We ran DFT (r2SCAN) on Y₃SbTe₂ (#71) (remark: without LO-TO splitting) and found that its highest-frequency Γ mode without LO–TO splitting is 183 cm⁻¹.
We ran OFR2 on V5Cr (P4/mmm) and found that its density of states within about 0.2 eV of the Fermi energy is 1.540 states/eV per atom.
We ran hybrid DFT (HSE06) on Pd4ZnGaP (P4/mmm) and found that its ΔH_f is -0.6 eV atom⁻¹.
We ran DFT (r2SCAN) on MoIn (P21/m) and found that its average Mo-site bond length (12 nearest neighbors) is 2.986 Å.